DFT results

r2SCAN+D3(BJ) predicts that monoclinic C₂₀H₁₄N₂S₆ in P2₁/c (at a pressure of 1.5 GPa) has a softest optical mode frequency at q = 0 (negative if unstable) of 38.82 cm⁻¹.

PET-MAD-S 1.6 (machine-learned potential) predicts that orthorhombic AlGaSb₅Sc₃ in Imm2 has a softest optical mode frequency at q = 0 (negative if unstable) of 25.12 cm⁻¹.

PET-OMat-S+D3(BJ) (machine-learned potential) gives trigonal Cd₃Hg₃SSe₅ in P3m1 a softest optical mode frequency at q = 0 (negative if unstable) of 16.29 cm⁻¹.

PET-OMAD-S (machine-learned potential) gives rhombohedral Br₆CdSn in R3̄ a softest optical mode frequency at q = 0 (negative if unstable) of 42.13 cm⁻¹.